DFT results

formula; space group; system; functional; cell volume per atom [Å^3/atom]
tetragonal Cu2Ga; I4/mmm; -; PET-MAD-S 1.6 (machine-learned potential); 12.5
monoclinic Cd2MgO4Zn; Pm; +1.2% (001) biaxial strain; PBEsol; 13.9
trigonal Ge3SiSn2; P3m1; -1.5% (0001) biaxial strain; GFN1-xTB (tight binding); 26.0
Ba3B2As4; P212121; -; PET-OMat-S (machine-learned potential); 32.6